First-principles data

TiMn₁₂ [P4̄m2, #115] / DFT (r2SCAN) / electrons per atom (filled shells, Ti 3d) 2.9 / band centre from the Fermi level (filled shells, Ti 3d) -1.15 eV / electrons per atom (filled shells, Mn 3d) 5.6 / band centre from the Fermi level (filled shells, Mn 3d) -3.25 eV
Sr₃La₄O₉ [Cc, #9] / r²SCAN shifted to the HSE06 gap / refractive index at long wavelengths 1.99 / electronic permittivity 3.95 / refractive index at 589 nm 2.02 / birefringence at long wavelengths 0.018 / birefringence at 589 nm 0.020 / Abbe number 38
Cs₂VSe₃ [Cmcm, #63] / hybrid DFT (HSE06) / calculated least direct gap 1.42 eV
NaMnInCl6 [P42nm] / r²SCAN+U+rVV10 / band centre from the valence band top (filled shells, Cl 3p) -1.86 eV
GaZrMoO6 [P42nm] / hybrid DFT (HSE06) / calculated band gap 2.31 eV
niobium indium carbide MAX phase / DFT (r2SCAN) / reflectance (450 nm) 53 % / reflectance (550 nm) 47 % / reflectance (633 nm) 46 % / reflectance (650 nm) 46 %
Tl₂TcBr₅Cl [I4mm, #107] / r²SCAN+rVV10 / hole mass (in the ab plane) 1.8 m_e / hole mass (along c) 4.4 m_e
Cs₅AgSb₂ [R3̄m, #166] / r²SCAN+rVV10 / electron density of states mass 1.1 m_e / effective density of conduction states at 300 K 2.8e+19 per cm³ / distance to the next conduction band 0.00 eV / hole mass 1.0 m_e / hole density of states mass 2.1 m_e / effective density of valence states at 300 K 7.4e+19 per cm³